formula  case  method  remark  result
bare NiAl(110) surface  intact adsorbed TiF4, coverage = 1.08/nm2  r2SCAN on r2SCAN+rVV10 geometries  -  work function after adsorption 4.99 eV
otherwise H-covered Si(001)-2×1  band of the rock of SiH3 bonded to Ge (2 modes per cell) at the reacting site after the step SiH4(g) → SiH3* + H* (at the two atoms of one dimer (bare Ge and bare Ge)), 2.4 nm² cell  PBEsol  not checked against measurements; the product may have lower forms  absolute IR intensity A per cell (E-field perpendicular to the surface) 0.8 km/mol
gas-phase electron-impact dissociative ionization e + TeOF4 → TeOF3⁺ + F + 2e  -  PBE0-D3(BJ)//ωB97X-D3(BJ)  not checked against measurements; a ground state's spin is unsure  thermochemical threshold at 0 K 13.94 eV
gaseous MnI2  name: manganese diiodide  PBE0-D3(BJ)//ωB97X-D3(BJ)  not checked against measurements; includes a large, rough spin-orbit shift  vertical ionization energy 9.05 eV
Ru(0001), with a quarter layer of O in hcp hollows (2×2)  C atom (bonded to 3 H and C) of intact adsorbed BuNH2, coverage 0.99 per nm²  r2SCAN+rVV10  -  minimum bond distance r_min(C–H) 1.09 Å; longest C-H bond distance 1.10 Å; internuclear distance of the carbon-carbon bond 1.52 Å; height above the topmost non-hydrogen atom of the adsorbate-free surface 2.9 Å
the gas-phase dissociative ionization e⁻ + Co(NH2)(chd) → Co(NH2) + chd⁺ + 2 e⁻  chd: 1,3-cyclohexadiene  B2GP-PLYP-D3(BJ)//ωB97X-D3(BJ)  not checked against measurements; a ground state's spin is unsure; spin-contaminated  thermochemical threshold at 0 K 9.80 eV
slab model of the monoclinic ZrO2 (001) surface (P21/c, free-standing, 6 cation layers)  with 1 adsorbed HCl per face in a 27 Å² surface unit cell  one-shot HSE06 on r2SCAN+rVV10 orbitals and geometries  not checked against measurements; sensitive to the arrangement of H; the k-mesh can miss a band edge  EA (bulk band edge, higher-vacuum-level surface) 3.07 eV; bulk-referenced electron affinity (lower-vacuum-level side) 3.04 eV
gas-phase electron-impact dissociative ionization e + SbFCl2 → SbCl2⁺ + F + 2e  -  r2SCAN-D4//ωB97X-D3(BJ)  not checked against measurements  thermochemical threshold at 0 K 12.97 eV
substitutional Rh on one Si site 4.4 Å below the Si-terminated C54-TiSi2(111) surface  c > b > a cell setting  rev-vdW-DF2  the clean surface is partly reconstructed  perpendicular height of rhodium measured from the outermost atoms of the clean surface -3.99 Å; displacement Δr of Rh from its nominal lattice site 0.49 Å; r(Rh–nearest Si) 2.40 Å; r(Rh–nearest Ti) 2.58 Å; q_Bader(Rh) -1.12 e; maximum relaxation distance of any host atom 0.29 Å
formation of CH2C(C)CH2* and H* from CH2C(CH)CH2* on the Mo/N-terminated β-Mo2N(001) slab  -  rev-vdW-DF2  this method missed its lab check; the program warned about an electronic state  barrier height from the adsorbed reactant to the transition state 0.19 eV
h-BN  Mg_B center  r2SCAN+rVV10  -  Mg–N nearest-neighbour bond length for charge 0 1.90 Å; off-center displacement of Mg (charge state 0) 1.22 Å
bare Cu(111)  reaction [C4H9S]* + Si2Cl6 → Cl* + [C4H9S]Si(SiCl3)Cl2 at a full inhibitor layer of butanethiol (bound by BuSH → C4H9S* + ½ H2; 6.1 per nm²), less one molecule per cell,, 1.48 nm² cell, gas at 10 Pa  transition-state theory on r2SCAN+rVV10  not checked against measurements; with estimated vibrations  Arrhenius activation energy referenced to the adsorbed state at 400 °C 2.08 eV; log10 of the pre-exponential factor for the reaction from the adsorbed state in s⁻¹ at 400 °C 13.0; log10 of the rate constant from the adsorbed state in s⁻¹ at 400 °C -2.5; decadic logarithm of the reverse reaction rate constant, k in s⁻¹, at 400 °C 1.6; log10 of the reaction probability per impingement at T = 400 °C -16.2
gas-phase dissociation SiCl4(NHMe2) → SiCl4 + HNMe2  -  r2SCAN-D4//ωB97X-D3(BJ)  not checked against measurements  energy required to break the bond at T = 0 K 0.16 eV
tetragonal P42/nmc Hf0.5Zr0.5O2 with Ho substituting 6.25% of the cation sites and charge-compensating vacancies on 1.56% of the O sites  fully relaxed, single Hf15Zr15Ho2O63 SQS  r2SCAN  not checked against measurements; 4f levels left out  computed band gap Eg (counting any defect levels) 4.68 eV
amorphous Al2O3 with 7.2 OH per nm²  C6H6 adsorbed, 1.11 nm² cell  transition-state theory on rev-vdW-DF2//r2SCAN+rVV10  not checked against measurements; includes a surface proton's move; one patch of a glass that a learned potential made; the slab has a lower form  Arrhenius activation energy of molecular desorption at 250 °C 0.45 eV; log10 of the first-order rate constant for molecular desorption in s⁻¹ at 150 °C 9.7; log10 of the first-order rate constant for molecular desorption in s⁻¹ at 250 °C 10.8; log10 of the first-order rate constant for molecular desorption in s⁻¹ at 350 °C 11.5; log10 of the first-order rate constant for molecular desorption in s⁻¹ at 450 °C 11.9
oxygen vacancy near the HfO2/Si(001) interface  HfO2 on the top face of Si(001), site bonded to 4 Hf in the amorphous HfO2, 3.8 Å from interface 1  HISS  one site in one model; not converged with the cell's size; a lower structure may be missing; the same calculation in HSE06 missed its lab check  effective correlation energy U for defect charge q = +1 -0.17 eV